Computed values

formula, expt., method, remark, result
Ge/Si heterojunction on a (110) Si0.78125Ge0.21875 substrate, "the interface of Si with Ge: conduction band offset = 0.05 eV (in size, (001) face, Ge deposited by CVD on (001) Si, probably not pseudomorphic, reverse-bias capacitance), valence band offset = 0.4 eV (Ge's edge is the higher, inferred from common Al2O3 conduction band reference, not a direct heterojunction, internal photoemission)", HSE06 + spin-orbit coupling, -, conduction band step from the first layer to the second layer -0.323 eV; valence band step from the second layer to the first layer 0.974 eV; calculated band gap Eg of the first layer 0.410 eV; calculated band gap Eg of the second layer 1.06 eV
Ge/GaAs1−xSbx (x = 0.5) heterojunction on a (110) In0.1875Al0.125Ga0.6875As substrate, -, HSE06 + spin-orbit coupling, this method failed a lab check: barrier for electrons, conduction band step from the first layer to the second layer 0.320 eV
GaAs1−xSbx (x = 0.625)/AlAs heterojunction on a (110) AlAs0.875Sb0.125 substrate, -, HSE06 + spin-orbit coupling, -, conduction band step from the first layer to the second layer 0.0580 eV; valence band step from the second layer to the first layer 1.31 eV; calculated band gap Eg of the first layer 0.579 eV; calculated band gap Eg of the second layer 1.95 eV
In0.4375Al0.3125Ga0.25As/GaAs1−xSbx (x = 0.9375) heterojunction on a (001) InP substrate, -, HSE06 + spin-orbit coupling, -, conduction band step from the first layer to the second layer 0.557 eV; valence band step from the second layer to the first layer -0.962 eV; calculated band gap Eg of the first layer 1.09 eV; calculated band gap Eg of the second layer 0.688 eV
InxGa1−xAs (x = 0.5)/AlAs1−xSbx (x = 0.4375) heterojunction on a (001) InP substrate, -, HSE06 + spin-orbit coupling, -, conduction band step from the first layer to the second layer 0.801 eV; valence band step from the second layer to the first layer 0.100 eV; calculated band gap Eg of the first layer 0.652 eV; calculated band gap Eg of the second layer 1.55 eV
InxGa1−xAs (x = 0.625)/AlAs1−xSbx (x = 0.375) heterojunction on a (001) In0.375Al0.625As substrate, -, HSE06 + spin-orbit coupling, -, conduction band step from the first layer to the second layer 0.872 eV; valence band step from the second layer to the first layer 0.126 eV; calculated band gap Eg of the first layer 0.557 eV; calculated band gap Eg of the second layer 1.55 eV
In0.3125Ga0.6875As0.75Sb0.25/Al0.75Ga0.25As0.5625Sb0.4375 heterojunction on a (001) InP substrate, -, HSE06 + spin-orbit coupling, -, conduction band step from the first layer to the second layer 0.783 eV; valence band step from the second layer to the first layer 0.266 eV; calculated band gap Eg of the second layer 1.54 eV
In0.375Ga0.625As0.125Sb0.875/Al0.5Ga0.5As0.0625Sb0.9375 heterojunction on a (001) GaSb substrate, -, HSE06 + spin-orbit coupling, -, conduction band step from the first layer to the second layer 0.622 eV; valence band step from the second layer to the first layer 0.285 eV; calculated band gap Eg of the first layer 0.300 eV; calculated band gap Eg of the second layer 1.21 eV
Al0.375Ga0.625P0.5Sb0.5/AlAs0.3125P0.625Sb0.0625 on GaAs(001), -, HSE06 + spin-orbit coupling, -, conduction band step from the first layer to the second layer -0.431 eV; valence band step from the second layer to the first layer 0.822 eV; calculated band gap Eg of the first layer 1.31 eV; calculated band gap Eg of the second layer 1.70 eV
InAs/In0.125Al0.625Ga0.25As0.4375Sb0.5625 heterojunction on a (001) InP substrate, -, HSE06 + spin-orbit coupling, -, conduction band step from the first layer to the second layer 1.21 eV; valence band step from the second layer to the first layer -0.118 eV; calculated band gap Eg of the first layer 0.319 eV; calculated band gap Eg of the second layer 1.41 eV
GaAs1−xSbx (x = 0.625)/AlAs heterojunction on a (001) AlAs0.6Sb0.4 substrate, -, HSE06 + spin-orbit coupling, -, conduction band step from the first layer to the second layer 0.0227 eV; valence band step from the second layer to the first layer 0.989 eV; calculated band gap Eg of the first layer 0.659 eV; calculated band gap Eg of the second layer 1.67 eV
Si1−xGex (x = 0.9375)/Si heterojunction on a (001) Si0.375Ge0.625 substrate, -, HSE06 + spin-orbit coupling, -, conduction band step from the first layer to the second layer -0.714 eV; valence band step from the second layer to the first layer 0.656 eV; calculated band gap Eg of the first layer 0.769 eV; calculated band gap Eg of the second layer 0.711 eV
InAs/In0.25Al0.75As0.1875Sb0.8125 on InAs(001), -, HSE06 + spin-orbit coupling, -, conduction band step from the first layer to the second layer 1.36 eV; valence band step from the second layer to the first layer -0.284 eV; calculated band gap Eg of the first layer 0.300 eV; calculated band gap Eg of the second layer 1.38 eV
AlxGa1−xN (x = 0.1875)/AlxGa1−xN (x = 0.8125) heterojunction on a (0001) Al0.8125Ga0.1875N substrate, -, HSE06 + spin-orbit coupling, -, conduction band step from the first layer to the second layer 0.837 eV; calculated band gap Eg of the first layer 3.68 eV; calculated band gap Eg of the second layer 5.09 eV
In0.875Ga0.125As0.4375P0.5625/In0.4375Al0.5625As0.625P0.375 on InP(001), -, HSE06 + spin-orbit coupling, -, conduction band step from the first layer to the second layer 0.659 eV; valence band step from the second layer to the first layer 0.168 eV; calculated band gap Eg of the first layer 0.939 eV; calculated band gap Eg of the second layer 1.77 eV
In0.5Ga0.5As0.0625Sb0.9375/In0.25Al0.0625Ga0.6875Sb heterojunction on a (001) In0.125Al0.875Sb substrate, -, HSE06 + spin-orbit coupling, -, conduction band step from the first layer to the second layer 0.124 eV; valence band step from the second layer to the first layer 0.0626 eV; calculated band gap Eg of the first layer 0.239 eV; calculated band gap Eg of the second layer 0.426 eV
In0.125Ga0.875As0.125Sb0.875/In0.125Al0.6875Ga0.1875Sb heterojunction on a (001) GaSb substrate, -, HSE06 + spin-orbit coupling, -, conduction band step from the first layer to the second layer 0.641 eV; valence band step from the second layer to the first layer 0.220 eV; calculated band gap Eg of the first layer 0.404 eV; calculated band gap Eg of the second layer 1.27 eV
GaAs1−xSbx (x = 0.6875)/Al0.875Ga0.125As0.9375Sb0.0625 heterojunction on a (001) InP substrate, -, HSE06 + spin-orbit coupling, -, conduction band step from the first layer to the second layer 0.0506 eV; valence band step from the second layer to the first layer 0.846 eV; calculated band gap Eg of the first layer 0.652 eV; calculated band gap Eg of the second layer 1.55 eV
Si0.25Ge0.75/Si0.59375Ge0.40625 on Si0.5Ge0.5(001), -, HSE06 + spin-orbit coupling, -, conduction band step from the first layer to the second layer -0.246 eV; valence band step from the second layer to the first layer 0.322 eV; calculated band gap Eg of the first layer 0.848 eV; calculated band gap Eg of the second layer 0.924 eV
β-(AlxGa1−x)2O3 (x = 0.25)/β-Al1.25In0.25Ga0.5O3 heterojunction on a (−201) β-Al0.5Ga1.5O3 substrate, -, a dielectric-dependent hybrid + spin-orbit coupling, -, conduction band step from the first layer to the second layer 0.416 eV; calculated band gap Eg of the first layer 5.55 eV; calculated band gap Eg of the second layer 6.02 eV
Ge/In0.3125Ga0.6875As0.625P0.375 on GaAs(110), -, HSE06 + spin-orbit coupling, this method failed a lab check: barrier for electrons, conduction band step from the first layer to the second layer 0.00649 eV
Si1−xGex (x = 0.8125)/Si1−xSnx (x = 0.09375) heterojunction on a (001) Si0.5Ge0.5 substrate, -, HSE06 + spin-orbit coupling, -, conduction band step from the first layer to the second layer -0.424 eV; valence band step from the second layer to the first layer 0.451 eV; calculated band gap Eg of the first layer 0.812 eV; calculated band gap Eg of the second layer 0.839 eV
InxGa1−xN (x = 0.125)/InxAl1−xN (x = 0.25) heterojunction on a (0001) GaN substrate, -, HSE06 + spin-orbit coupling, -, conduction band step from the first layer to the second layer 0.448 eV; calculated band gap Eg of the first layer 2.75 eV; calculated band gap Eg of the second layer 3.57 eV
In0.5Ga0.5As0.9375Sb0.0625/Al0.5Ga0.5As0.5625Sb0.4375 heterojunction on a (001) InP substrate, -, HSE06 + spin-orbit coupling, -, conduction band step from the first layer to the second layer 0.873 eV; valence band step from the second layer to the first layer -0.0668 eV; calculated band gap Eg of the first layer 0.562 eV; calculated band gap Eg of the second layer 1.37 eV
ZnxCd1−xSe (x = 0.4375)/ZnxMg1−xSe (x = 0.375) heterojunction on a (001) InP substrate, -, HSE06 + spin-orbit coupling, -, conduction band step from the first layer to the second layer 0.745 eV; valence band step from the second layer to the first layer 0.479 eV; calculated band gap Eg of the first layer 1.68 eV; calculated band gap Eg of the second layer 2.91 eV
Si1−xGex (x = 0.34375)/Si heterojunction on a (001) Si0.75Ge0.25 substrate, -, HSE06 + spin-orbit coupling, -, conduction band step from the first layer to the second layer -0.271 eV; valence band step from the second layer to the first layer 0.237 eV; calculated band gap Eg of the first layer 0.996 eV; calculated band gap Eg of the second layer 0.961 eV
Si0.78125Ge0.21875/Ge0.96875Sn0.03125 on Si0.5Ge0.5(110), -, HSE06 + spin-orbit coupling, -, conduction band step from the first layer to the second layer 0.188 eV; valence band step from the second layer to the first layer -0.776 eV; calculated band gap Eg of the first layer 0.988 eV; calculated band gap Eg of the second layer 0.400 eV
In0.1875Ga0.8125As0.25Sb0.75/AlAs1−xSbx (x = 0.8125) heterojunction on a (001) GaSb substrate, -, HSE06 + spin-orbit coupling, -, conduction band step from the first layer to the second layer 0.677 eV; valence band step from the second layer to the first layer 0.450 eV; calculated band gap Eg of the first layer 0.313 eV; calculated band gap Eg of the second layer 1.44 eV
Al0.125Ga0.875As/Al0.625Ga0.375As on GaAs(001), -, HSE06 + spin-orbit coupling, -, conduction band step from the first layer to the second layer 0.227 eV; valence band step from the second layer to the first layer 0.289 eV; calculated band gap Eg of the first layer 1.44 eV; calculated band gap Eg of the second layer 1.95 eV
BiLuO3/CaSnO3 heterojunction on a (001) LaScO3 substrate, -, a dielectric-dependent hybrid + spin-orbit coupling, this method failed a lab check: barrier for electrons, conduction band step from the first layer to the second layer -0.810 eV
GaSb/AlAs0.5Sb0.5 on AlAs0.25Sb0.75(001), -, HSE06 + spin-orbit coupling, -, conduction band step from the first layer to the second layer 0.0339 eV; valence band step from the second layer to the first layer 0.732 eV; calculated band gap Eg of the first layer 0.650 eV; calculated band gap Eg of the second layer 1.42 eV
Al0.5Ga0.5As0.5Sb0.5/InP on InP(001), -, HSE06 + spin-orbit coupling, -, conduction band step from the first layer to the second layer -0.689 eV; valence band step from the second layer to the first layer 0.611 eV; calculated band gap Eg of the first layer 1.46 eV; calculated band gap Eg of the second layer 1.38 eV